Simulation summary

r²SCAN run on Ti4WCu3 in P4/mmm (remark: without LO-TO splitting) finished: top zone-centre optical mode = 285 cm⁻¹
rVV10 run on titanium nitride bromide (TiNBr) in R-3m, -2% uniaxial strain along [11-20] (remark: without LO-TO splitting) finished: top zone-centre optical mode = 583 cm⁻¹
HISS run on K2CaMgAs2 in P-4m2 (remark: without LO-TO splitting) finished: top zone-centre optical mode = 260 cm⁻¹
HISS run on CoPd2Ni in P4/mmm (remark: doubtful: it relaxed to a cell whose proportions differ from the given one's by over 8%; without LO-TO splitting) finished: top zone-centre optical mode = 239 cm⁻¹
PBEsol+D3 run on Cu3AgCl4 in I-42m (remark: without LO-TO splitting) finished: top zone-centre optical mode = 277 cm⁻¹
PBEsol run on Pb2SeTe in R-3m, -1.5% biaxial strain in the (0001) plane (remark: without LO-TO splitting) finished: top zone-centre optical mode = 143 cm⁻¹
SevenNet-0+D3(BJ) (machine-learned potential) run on Mg2C in Fm-3m, +3% biaxial strain in the (001) plane, other dimensions held (remark: without LO-TO splitting) finished: top zone-centre optical mode = 465 cm⁻¹
PET-OMat-S (machine-learned potential) run on K2NaLiS2 in P-4m2 (remark: without LO-TO splitting) finished: top zone-centre optical mode = 299 cm⁻¹
PBEsol run on TaRu2In in Fm-3m (remark: without LO-TO splitting) finished: top zone-centre optical mode = 226 cm⁻¹
HSE06 run on SrIr3Ga2 in P6/mmm (remark: without LO-TO splitting) finished: top zone-centre optical mode = 270 cm⁻¹
BEEF-vdW run on CaPd2AsP3 in Imm2, -1.2% biaxial strain in the (001) plane (remark: without LO-TO splitting) finished: top zone-centre optical mode = 492 cm⁻¹
HSE06 run on HfTi2AlB in P4/mmm (remark: without LO-TO splitting) finished: top zone-centre optical mode = 718 cm⁻¹
r²SCAN run on BaAu2O4 in I41/a (remark: without LO-TO splitting) finished: top zone-centre optical mode = 625 cm⁻¹
LDA run on Ta2CTe2 in R-3m (remark: without LO-TO splitting) finished: top zone-centre optical mode = 593 cm⁻¹
PBEsol run on Nb3WB4 in Cm (remark: without LO-TO splitting) finished: top zone-centre optical mode = 650 cm⁻¹
SevenNet-l3i5 (machine-learned potential) run on LaPdAl4Ge2 in R-3m (remark: without LO-TO splitting) finished: top zone-centre optical mode = 285 cm⁻¹